First-principles data

Within r2SCAN+rVV10, EtI adsorbed on Si(100)-(2×1), with one OH and one H on each dimer, and every OH on the same side of the row (molecularly adsorbed at 0.85 per nm²) is found to have a shortest O-H···I hydrogen bond length, from surface H to acceptor I of 2.53 Å, a maximum adsorption-induced I–C bond length change of 0.006 Å, a maximum adsorption-induced C–H bond length change of 0.001 Å and a largest change in C–C bond distance upon adsorption of 0.001 Å.
CF₃COOH adsorbed on silanol-terminated α-quartz SiO₂(0001), 9.7 geminal Si–OH nm⁻² (molecularly adsorbed at 0.70 per nm²) was studied in r2SCAN+rVV10, where its shortest O-H···O hydrogen bond length, from the adsorbate's H to the acceptor equals 1.73 Å, its maximum adsorption-induced C–O bond length change equals -0.027 Å, its maximum adsorption-induced O–H bond length change equals 0.025 Å and its maximum adsorption-induced C–F bond length change equals 0.014 Å.
HNMe2 adsorbed on β-Si3N4(0001) with 6.0 OH and 6.0 NH per nm² (molecularly adsorbed at 0.67 per nm²) was studied in r2SCAN+rVV10 (remark: the surface is metastable, as it has a lower form), where its shortest O-H···N hydrogen bond length, from surface H to acceptor N equals 1.51 Å and its maximum adsorption-induced C–N bond length change equals 0.013 Å.
Within r2SCAN+rVV10, HCOOH adsorbed on TiN(111), with a full layer of NH in the places of the next N (coverage 1.08 per nm², intact) (remark: an idealized termination) is found to have a shortest O-H···N hydrogen bond length, from adsorbate H to acceptor N of 1.84 Å, a maximum adsorption-induced O–H bond length change of 0.035 Å, a maximum adsorption-induced C–O bond length change of -0.019 Å and a maximum adsorption-induced C–H bond length change of 0.002 Å.
H2S adsorbed on hydroxylated α-Al2O3(0001), with 15.3 bridging OH per nm² (coverage 0.73 per nm², intact) was studied in r2SCAN+rVV10, where its shortest S-H···O hydrogen bond length, from adsorbate H to acceptor O equals 1.82 Å and its maximum adsorption-induced S–H bond length change equals 0.034 Å.
Within r2SCAN+rVV10, BuOH adsorbed on 4H-SiC(0001), with one OH on each top Si atom (coverage 1.02 per nm², intact) (remark: an idealized termination) is found to have a shortest hydrogen bond donated by surface O-H groups, H···O distance of 1.62 Å and a maximum adsorption-induced O–H bond length change of 0.015 Å.